## 3C-SiC (space group F-43m), Cr on Si's site, charge +2, no free-carrier scattering, 1e20 defects/cm³
r²SCAN + T-matrix and Boltzmann transport results
remark: this method missed its lab check on dopants that give free carriers
average inverse relaxation time for phonon-defect scattering at 2 THz (mass term only): 0.051 ns⁻¹
average inverse relaxation time for phonon-defect scattering at 3 THz (mass term only): 0.30 ns⁻¹
average inverse relaxation time for phonon-defect scattering at 4 THz (mass term only): 1.2 ns⁻¹
average inverse relaxation time for phonon-defect scattering at 6 THz (mass term only): 14 ns⁻¹
average inverse relaxation time for phonon-defect scattering at 8 THz (mass term only): 79 ns⁻¹
average inverse relaxation time for phonon-defect scattering at 12 THz (mass term only): 37 ns⁻¹